Calculated properties

## Cs2Sc2SO3 in R-3m, no. 166
DFT (PBE) results
remark: doubtful
reciprocal of the direction-averaged inverse hole effective mass: 1.884 m_e

## Pb3ZrTi2O9 in Pmm2, no. 25, -2% (100) biaxial strain
r2SCAN meta-GGA results
reciprocal of the direction-averaged inverse hole effective mass: 0.502 m_e
energy relative to the unstrained structure: 7.096 meV atom⁻¹
average in-plane stress (σxx + σyy)/2 (tensile > 0): -4.144 GPa

## GeSi6C7 in R3m
GFN1-xTB (tight binding) results
reciprocal of the direction-averaged inverse hole effective mass: 0.916 m_e

## CuAlSi2N4 in I-4, no. 82
DFT (PBE) results
remark: doubtful
reciprocal of the direction-averaged inverse hole effective mass: 1.517 m_e

## MgZn2O3 in Cm, no. 8, uniaxially strained by +2% along [010]
LAK results
reciprocal of the direction-averaged inverse hole effective mass: 0.867 m_e

## Mg2ZnHgSTe3 in Pmm2, -1% biaxial strain in the (001) plane
r2SCAN meta-GGA results
reciprocal of the direction-averaged inverse hole effective mass: 0.516 m_e
energy relative to the unstrained structure: 0.921 meV atom⁻¹
average in-plane stress (σxx + σyy)/2 (tensile > 0): -0.495 GPa

## ordered Ga0.5Al0.5BAs2 in Pmm2, no. 25
rVV10 results
remark: doubtful
reciprocal of the direction-averaged inverse hole effective mass: 0.645 m_e

## ordered Cs0.5K0.5GeBr3 in Pm, no. 6
r2SCAN+D3(BJ) results
remark: doubtful
reciprocal of the direction-averaged inverse hole effective mass: 2.608 m_e

## ordered Zn0.5Hg0.5S0.75Se0.25 in Pmm2, no. 25, uniaxially strained by +0.8% along [100]
DFT (PBE) results
remark: doubtful: the gap is so narrow that the bands may be inverted
reciprocal of the direction-averaged inverse hole effective mass: 0.104 m_e

## CTiO4 in F-43m
DFT (PBEsol) results
remark: doubtful
reciprocal of the direction-averaged inverse hole effective mass: 1.542 m_e

## zinc thiogallate (ZnGa2S4) in I-4, no. 82, keeping the ZnGa2Se4 lattice
DFT (PBEsol) results
remark: doubtful
reciprocal of the direction-averaged inverse hole effective mass: 0.555 m_e

## rutile-type calcium bromide, pressure: 3 GPa
GLLB-SC results
reciprocal of the direction-averaged inverse hole effective mass: 1.668 m_e

## SiGe2N4 in P21/m
DFT (PBE) results
reciprocal of the direction-averaged inverse hole effective mass: 1.404 m_e

## anatase-type tin dioxide
r2SCAN meta-GGA results
reciprocal of the direction-averaged inverse hole effective mass: 3.293 m_e

## ordered SrHf0.5Ti0.5O3 in Pmm2, no. 25
mBJ results
remark: doubtful
reciprocal of the direction-averaged inverse hole effective mass: 1.596 m_e

## ordered Cs0.5Li0.5PbCl3 in P4/mmm, no. 123, pressure: 3 GPa
DFT-LDA results
reciprocal of the direction-averaged inverse hole effective mass: 0.470 m_e